* C10H12Br2CuN4O2 in P-1, at 2 GPa: LDA magnetic moment 0.03 μB/atom
* C15 PuRh₂: optB86b-vdW magnetic moment 1.57 μB/atom
* Fe3Pd5 in Cmmm, spins ferromagnetic: vdW-DF-cx magnetic moment 1.36 μB/atom
* B20-type manganese monogermanide, +3% uniaxial strain along [001], other dimensions held: HSE06 magnetic moment 1.46 μB/atom [experiment: unstrained MnGe (B20, P213): saturation moment per atom 0.95 μB (in a saturating field, 5 K, approximate; field-induced technical saturation above about 13 T, helimagnet, magnetization curves)]
* Mo₅CoPd₃Pt in Pmm2, no. 25, on the lattice of Cu5CoPd3Pt: HSE06 magnetic moment 0.16 μB/atom
* Mn2GaAl in P4/mmm: optB86b-vdW magnetic moment 0.91 μB/atom
* cubic Laves phase PuPt₂: r²SCAN magnetic moment 1.76 μB/atom
* Cr₂NiPt₅ in I4/mmm, no. 139: r²SCAN magnetic moment 0.91 μB/atom
* NiSeO4 in Cmcm: r2SCAN+rVV10 (remark: not the ground state) magnetic moment 0.33 μB/atom
* Fe2NiZnC in P4/mmm, spins up-up-down: GGA-PBEsol magnetic moment 0.19 μB/atom
* ErIrSi3 in I4mm: GGA-PBEsol magnetic moment 0.50 μB/atom
* CsRbNiF₅ in Imm2, no. 44: GGA-PBEsol magnetic moment 0.12 μB/atom
* SmRh3B in Pm-3m: GGA-PBEsol magnetic moment 0.95 μB/atom
* MnCo₃Pd in Imm2, no. 44, -3.6% biaxial strain in the (010) plane, other dimensions held: r²SCAN magnetic moment 1.72 μB/atom
* TiCoNi₂Ge₂ in P4mm, no. 99: PBEsol+SOC magnetic moment 0.33 μB/atom
* Ba₂CePuO₆ in Fm3̄m, no. 225: PBEsol+SOC magnetic moment 0.36 μB/atom
* Eu₂AuGe in Fm3̄m, no. 225: SCAN magnetic moment 3.35 μB/atom
* Nb₇Co in Im3̄m, no. 229: r2SCAN+rVV10 magnetic moment 0.07 μB/atom
* MnNi₅Ga₄ in P4/mmm, no. 123, at 20 GPa: LAK magnetic moment 0.50 μB/atom
* trimanganese silicide in Pm3̄n, no. 223, at 8 GPa: r²SCAN magnetic moment 1.17 μB/atom
* VIn₂AlO₆ in R3, no. 146: r2SCAN-L magnetic moment 0.20 μB/atom
* U₂TlSe₆ in Immm, no. 71: HSE06 magnetic moment 0.49 μB/atom
* Fe₃Co₂PtNi₆ in Pm, no. 6: GGA-PBEsol magnetic moment 1.25 μB/atom
* RbCrVCl₆ in P3̄1c, no. 163, +1% biaxial strain in the (0001) plane: GGA-PBEsol magnetic moment 0.67 μB/atom